Simulation summary

formula; symmetry; case; method; remark; result
TaPtS2Se2; -; 2D sheet; GGA-PBEsol; -; density of states within about 0.4 eV of the Fermi energy 0.481 states/eV per atom
NaLiH2Se2; Pnn2; -; r²SCAN; -; formation energy per atom -0.69 eV/atom
scheelite-type BaWO4; -; point defect In_W, 1 in 8; DD-r2SCANH; -; "computed largest spacing between adjacent energy levels near the Fermi level 3.174 eV; computed energy gap between occupied and unoccupied states 1.332 eV; net magnetic moment of the simulation cell (spin only) 3 μ_B; maximum local spin moment 0.615 μ_B"
MnAl3; I4/mmm; point defect Ga_Al (site 1 of 2), 1 in 27; GGA-PBEsol; -; "cell parameter a 3.746 Å; c-axis length 7.839 Å; average distance from the dopant site to its 12 nearest neighbors 2.692 Å; lattice volume change on a per-atom basis -0.055 %"
MnFeCo3Ni3; C2/m; -; LDA; -; net magnetic moment μ 1.24 μB/atom
Sr2CaZn9; C2/m; point defect V_Sr[0], 36-atom cell; r²SCAN; -; "average outward relaxation of the first-neighbor shell around the defect -0.007 Å; largest displacement magnitude among host-lattice atoms 0.404 Å"
NiAl5; P-3m1; (11-20) surface, 5.6 Å film; GGA-PBEsol; -; γ_surf 1.28 J/m2
Y4HfTiIr2Si4; I-42m; -; GGA-PBEsol; doubtful; "density of states within about 0.4 eV of the Fermi energy 0.773 states/eV per atom; maximum local spin moment 0.080 μ_B; formation energy referenced to the P-4m2 phases of Y2TiIrSi2 and Y2HfIrSi2 6.943 meV/atom"
Ag5Cu3; C2/m; (100) slab, 13.5 Å film; GGA-PBEsol; -; γ_surf 1.36 J/m2
PtGaGe; F-43m; (110) slab, 10.5 Å film; optB86b-vdW; -; work function φ 4.86 eV
Nb2RuSi2; C2/m; point defect V_Si[0], 30-atom cell, from the pure elements; GGA-PBEsol; -; defect formation enthalpy ΔHf 3.92 eV
Ga4Al2AsSb5; P1; point defect V_Ga[0] (site 2 of 4), 36-atom cell, from the pure elements; r2SCAN+SOC; doubtful: it includes the strain energy of another functional's geometry; defect formation enthalpy ΔHf 2.66 eV